DFT results

## cubic Ba2 Ir3 O9 (I23, no. 197), antimony-for-iridium substitution (Sb<sub>Ir</sub>), 1 in 6
DFT-r2SCAN results
density of states within about 0.4 eV of the Fermi level: 0.448 states/eV per atom

## rhombohedral Co3 Cu3 Ni1 (R3m, no. 160), manganese-for-cobalt substitution (Mn<sub>Co</sub>) (site 3 of 3), 16.7% Mn
DFT (LDA) results
density of states within about 0.4 eV of the Fermi level: 1.062 states/eV per atom
spin polarisation near the Fermi level: -42.39 %
net spin moment of the cell: 9.627 μB
largest spin moment on one atom: 1.485 μB

## BiSb2Te4 (R-3m), neutral Bi vacancy, 28-atom cell
r2SCAN+D3(BJ) results
density of states within about 0.4 eV of the Fermi level: 0.229 states/eV per atom

## orthorhombic Bi1 Sb1 Sc2 (Pbcm, no. 57)
DFT-PBEsol results
density of states within about 0.4 eV of the Fermi level: 0.296 states/eV per atom
shear modulus (Hill average): 37.76 GPa
Young's modulus (Hill average): 95.51 GPa
Poisson's ratio (Hill average): 0.265
longitudinal speed of sound in a polycrystal: 4.180 km/s
transverse speed of sound in a polycrystal: 2.364 km/s

## orthorhombic C1 Ga1 Hf3 (Cmcm, no. 63), manganese-for-hafnium substitution (Mn<sub>Hf</sub>) (14-fold site), 16.7% Mn
DFT-HSE06 results
density of states within about 0.4 eV of the Fermi level: 0.384 states/eV per atom
spin polarisation near the Fermi level: -14.29 %
net spin moment of the cell: 2.744 μB
largest spin moment on one atom: 3.454 μB

## monoclinic Ba2 Fe1 Se1 (P2<sub>1</sub>/m, no. 11)
SOGGA results
density of states within about 0.4 eV of the Fermi level: 0.934 states/eV per atom
spin polarisation near the Fermi level: -57.46 %
largest spin moment on one atom: 2.644 μB

## β-molybdenum digermanide, lanthanum-for-molybdenum substitution (La<sub>Mo</sub>), 1 in 9
DFT-PBEsol results
density of states within about 0.4 eV of the Fermi level: 0.339 states/eV per atom

## orthorhombic Ag1 Cu4 Ni1 Pt2 (Pmm2, no. 25)
DFT-PBEsol results
density of states within about 0.4 eV of the Fermi level: 0.712 states/eV per atom
shear modulus (Hill average): 58.52 GPa
Young's modulus (Hill average): 159.3 GPa
highest zone-centre vibration of the computed cell: 258.7 cm⁻¹
energy of mixing from Ni3AgCu4 and Pt3AgCu4 in the Pmm2 structure: -10.29 meV/atom
Poisson's ratio (Hill average): 0.361

## tetragonal Co1 Pt3 (I4/mmm, no. 139), iron-for-cobalt substitution (Fe<sub>Co</sub>), 1 in 8
HISS results
density of states within about 0.4 eV of the Fermi level: 0.487 states/eV per atom
spin polarisation near the Fermi level: -41.32 %
net spin moment of the cell: 31.64 μB
largest spin moment on one atom: 3.651 μB

## hexagonal Ga3 Mg3 Ru2 (P-62m, no. 189), cobalt-for-ruthenium substitution (Co<sub>Ru</sub>), 1 in 6
mBEEF results
density of states within about 0.4 eV of the Fermi level: 0.474 states/eV per atom

## rhombohedral Al2 Au4 Ca1 Sc1 (R-3m, no. 166), silicon-for-aluminum substitution (Si<sub>Al</sub>), 1 in 8
DFT-PBEsol results
density of states within about 0.4 eV of the Fermi level: 0.392 states/eV per atom

## Al2AsSb (Cm), Te substituting for Sb (site 2 of 3), 1 in 8
optB88-vdW results
remark: doubtful
density of states within about 0.4 eV of the Fermi level: 0.281 states/eV per atom

## orthorhombic B3 Nb2 (Cmcm, no. 63), zirconium-for-niobium substitution (Zr<sub>Nb</sub>) (7-fold site), 12.5% Zr
optB88-vdW results
density of states within about 0.4 eV of the Fermi level: 0.289 states/eV per atom

## Ta2RuFe3 (P63/mmc), neutral Fe vacancy, 36-atom cell
DFT-PBEsol results
remark: doubtful
density of states within about 0.4 eV of the Fermi level: 1.172 states/eV per atom
spin polarisation near the Fermi level: -3.82 %
net spin moment of the cell: 7.297 μB
largest spin moment on one atom: 1.175 μB

## monoclinic La5 Pt2 (C2/c, no. 15)
SG4 results
density of states within about 0.4 eV of the Fermi level: 1.210 states/eV per atom

## trigonal ordered Hf<sub>0.5</sub>Ti<sub>0.5</sub>SSe (P3m1, no. 156), tellurium-for-sulfur substitution (Te<sub>S</sub>) (site 2 of 4), 1 in 12
rVV10 results
density of states within about 0.4 eV of the Fermi level: 0.313 states/eV per atom